DFT results

| crystal | symmetry | system | method | result |
|---|---|---|---|---|
| NiCuAl | Cmcm, orthorhombic | +1.2% equibiaxial strain in (010) | PET-OMat-S (machine-learned potential) | lowest zone-centre optic mode frequency (negative when imaginary) 53.39 cm-1 |
| L12 ZrAl3 | Pm-3m | at 6 GPa | DFT (PBEsol) | lowest zone-centre optic mode frequency (negative when imaginary) 232.6 cm-1 |
| Mg3Zn4S5Se2 | R3m, rhombohedral | - | DFT (PBEsol) | lowest zone-centre optic mode frequency (negative when imaginary) 27.47 cm-1; orientationally averaged electronic relative permittivity ε_r,∞ 5.456; κ_l,avg (300 K) 9.066 W/(m·K); lattice thermal conductivity perpendicular to the c axis at 300 K 10.60 W/(m·K); c-axis lattice thermal conductivity at 300 K 6.002 W/(m·K); average κ_L at 300 K (isotopically pure) 9.489 W/(m·K) |
| GaBrI2 | P-1, triclinic | at 2 GPa | r²SCAN+D3(BJ) | lowest zone-centre optic mode frequency (negative when imaginary) 34.64 cm-1 |